Simulation summary

Compound & System & Method & Remark & Energy of the activated complex relative to the reactant in the gas phase [eV] \\
\hline
reaction Ru(hfac)2(CO)2* → Ru(CF3C(O)CC(CF3)O)(hfac)(CO)2* + H* on Ru(0001) precovered with 12.6 Si per nm² & 1.59 nm² cell, hfac: hexafluoroacetylacetonate & rev-vdW-DF2 & this method missed its lab check on clean surfaces' barriers; the layer has a lower arrangement that the search missed; the layer rearranges into a lower form than its reference; the search may have missed a lower arrangement of the layer & -0.59 \\
forward step from cyclo[CH$_{2}$CHCHCH$_{2}$CHCHCHCH]* to cyclo[CCH$_{2}$CHCHCHCHCH$_{2}$CH]* + H* on the Al/Cu-terminated (101) surface of θ-CuAl$_{2}$ & - & RPBE//rev-vdW-DF2 & - & 1.61 \\
N$_{2}$H$_{4}$* dissociation to NH$_{2}$NH* + H* on PF$_{3}$/Ir(111) with 2.9 PF$_{3}$ species/nm² & 1.03 nm² surface supercell & rev-vdW-DF2 & this method missed its lab check on clean surfaces' barriers; any barrier to entering the layer is left out & -1.01 \\
reaction HCOOH* → HCO* + OH* on Mo(110) precovered with 2.3 acac per nm² & 1.75 nm² cell, acac: acetylacetonate & rev-vdW-DF2 & this method missed its lab check on clean surfaces' barriers; the layer has a lower arrangement that the search missed; any barrier to entering the layer is left out & -0.57 \\
the reaction Al(acac)Cl2* → AlCl2* + acac* on Al-terminated NiAl(100) & acac: acetylacetonate & optB88-vdW//rev-vdW-DF2 & the same calculation in rev-vdW-DF2 missed its lab check; DFT didn't follow the whole path & -2.79 \\
hydrogen loss from adsorbed H$_{2}$O$_{2}$ (H$_{2}$O$_{2}$* → OOH* + H*) on the Rh(111) slab carrying 1.9 preadsorbed C5H4Me groups per nm² & 1.57 nm² surface supercell & rev-vdW-DF2 & this method missed its lab check on clean surfaces' barriers; any barrier to entering the layer is left out & -0.23 \\
SiH$_{2}$I$_{2}$* → SiHI$_{2}$* + H* step on Co/Si-terminated CoSi(100) carrying 3.2 preadsorbed N,N'-dimethylacetamidinate (Me-amd) ligands per nm² & 1.56 nm² cell, Me-amd: N,N'-dimethylacetamidinate & r²SCAN+rVV10//rev-vdW-DF2 & the same calculation in rev-vdW-DF2 missed its lab check on clean surfaces' barriers; the layer has a lower arrangement that the search missed; the barrier may be too low, as DFT didn't follow the whole path; any barrier to entering the layer is left out; the slab's lower magnetic state isn't used & -0.32 \\
SiI$_{3}$OCH(CH$_{3}$)$_{2}$* dissociation to SiI$_{2}$OCH(CH$_{3}$)$_{2}$* and I* on C54-phase TiSi$_{2}$(131) with mixed Si/Ti termination (indexed with a < b < c) & - & optB88-vdW//rev-vdW-DF2 & the same calculation in rev-vdW-DF2 missed its lab check; it probably has a faster way to split; the top lies below the separated reactants or products & -2.99 \\
reaction Si3H8* → SiH3SiH2SiH2* + H* on Si-terminated CoSi2(111) precovered with 2.7 Me-amd per nm² & 1.49 nm² cell, Me-amd: N,N'-dimethylacetamidinate & RPBE//rev-vdW-DF2 & the layer has a lower arrangement that the search missed & 2.12 \\
SiHCl$_{3}$* → SiCl$_{3}$* + H* step on Ni/Si-terminated NiSi(111) carrying 1.9 preadsorbed N,N'-dimethylacetamidinate (Me-amd) ligands per nm² & 1.54 nm² cell, Me-amd: N,N'-dimethylacetamidinate & r²SCAN+rVV10//rev-vdW-DF2 & the same calculation in rev-vdW-DF2 missed its lab check on clean surfaces' barriers; the layer rearranges into a higher form than its reference, and a lower one may exist; the search may have missed a lower arrangement of the layer; any barrier to entering the layer is left out & 0.00 \\
bond cleavage in W(CH$_{3}$)$_{6}$* forming W(CH$_{2}$)(CH$_{3}$)$_{5}$* + H* on Si-terminated tetragonal WSi$_{2}$(112) after preadsorption of 7.2 H atoms nm⁻² & 1.24 nm² surface supercell & RPBE//rev-vdW-DF2 & any barrier to entering the layer is left out; only an estimate, as no saddle converged & 1.45 \\
reaction H2* → 2 H* on Si-terminated PtSi(011) (axes b < a < c) precovered with 11.4 F per nm² & 1.58 nm² surface supercell & rev-vdW-DF2 & this method missed its lab check on clean surfaces' barriers; the layer has a lower arrangement that the search missed; the surface itself rearranges; counts from the reactant's rearranged layer; the search may have missed a lower arrangement of the layer; may include a further rebuilding of the surface; the layer is metastable & 1.33 \\
the reaction SiH3Cl* → SiH3* + Cl* on Si-terminated IrSi(011) (axes b < a < c) precovered with 19.1 Ir per nm² & 1.57 nm² cell & r²SCAN+rVV10//rev-vdW-DF2 & the same calculation in rev-vdW-DF2 missed its lab check on clean surfaces' barriers; the path may rise further; only an estimate, as no saddle converged; a reactant or product has no intact minimum; further bonds break past the saddle & -0.55 \\
cleavage of SiH$_{3}$N(CH$_{3}$)$_{2}$* into SiH$_{2}$N(CH$_{3}$)$_{2}$* + H* on a NiSi$_{2}$(111) slab terminated by Si and pre-covered by 1.7 PF$_{3}$ per nm² & 1.15 nm² surface supercell & r²SCAN+rVV10//rev-vdW-DF2 & the same calculation in rev-vdW-DF2 missed its lab check on clean surfaces' barriers; the barrier may be too high, as the path starts above the reactants' lowest state; the saddle has no imaginary mode on a rigid slab; any barrier to entering the layer is left out & -0.87 \\